Calculated properties

We ran r2SCAN+rVV10 on the band of the symmetric Ir-C stretch of CH bonded to two C and Ir (one mode per cell) at the reacting site after the step O-H* + Ir(MeCp)(chd) → O-Ir(chd)* + MeCpH (chd = 1,3-cyclohexadiene) on α-cristobalite SiO2(101) with 4.9 single silanols per nm² (1.6 nm² cell) (remark: the product may have lower forms) and found that its average length of the stretching bonds is 2.106 Å, its Cartesian harmonic force constant k coupling the two atoms along their bond is 10.2 eV/Å² and its relative weight of the specified vibration in the band is 79 %.